Simulation summary

CaMg3Te4 (space group P-43m)
functional: DFT-r2SCAN
energy of formation: -1.18 eV/atom

In4SiGe3P4 (space group Cm)
functional: DFT-HSE06
energy of formation: -0.17 eV/atom

Cs2VI3F (space group Immm)
functional: DFT-PBEsol
energy of formation: -1.50 eV/atom

K4Pd2SO5 (space group Cm)
functional: BLYP
remark: doubtful: it includes the strain energy of another functional's geometry
energy of formation: -0.92 eV/atom

Sc2HfN2 (space group R-3m)
functional: r²SCAN+rVV10+SOC
energy of formation: -1.74 eV/atom

HfMoInN (space group P-3m1)
functional: mBEEF
energy of formation: -0.54 eV/atom

AsSb3STe5 (space group R3m)
functional: r²SCAN+rVV10
energy of formation: -0.11 eV/atom

Cd4BeSeTe4 (space group I-4m2)
functional: DFT-PBEsol
energy of formation: -0.38 eV/atom

IrCuSn4 (space group P4/mmm)
functional: PET-OMat-S (machine-learned potential)
energy of formation: -0.13 eV/atom

ZnBiTe (space group Pmn21)
functional: r²SCAN+rVV10
energy of formation: -0.05 eV/atom

Ta2NbIr (space group Fm-3m)
functional: RPA@r²SCAN
energy of formation: -0.43 eV/atom

Ta3MoZn2C2 (space group P3m1)
functional: r²SCAN+SOC
energy of formation: -0.37 eV/atom

Cu2Ga2SSe3 (space group C2)
functional: DFT-r2SCAN
energy of formation: -0.61 eV/atom

TiRuCN (space group P-3m1)
functional: optB88-vdW
energy of formation: -0.32 eV/atom

SrCa2S3 (space group P-3m1)
functional: optB88-vdW
energy of formation: -2.56 eV/atom

K3Cu3As2 (space group R-3m)
functional: TM
energy of formation: -0.26 eV/atom

YZnCuSi2 (space group I-4m2)
functional: r²SCAN-L
energy of formation: -0.44 eV/atom

CaGaAlS4 (space group Cmcm)
functional: r²SCAN+rVV10
energy of formation: -1.49 eV/atom

Lu2SiO5 (space group I41/amd)
functional: mBEEF
energy of formation: -3.52 eV/atom

SrMgZn2 (space group R-3m)
functional: MACE-MPA-0 (machine-learned potential)
energy of formation: -0.17 eV/atom

corundum-type Ti2O3 (space group R-3c)
functional: DFT-HSE06
remark: doubtful: it includes the strain energy of another functional's geometry
energy of formation: -3.02 eV/atom
experiment: formation enthalpy = -1520.9 kJ/mol, or -3.1526 eV/atom (β, 298 K)

Au2Hg2Sc2TeS5 (space group P1)
functional: DFT-r2SCAN
energy of formation: -0.83 eV/atom

MgRhAl (space group P-62m)
functional: TM
remark: doubtful: it includes the strain energy of another functional's geometry
energy of formation: -0.49 eV/atom

Li4SO3H4 (space group Pm)
functional: RPA@r²SCAN
energy of formation: -1.44 eV/atom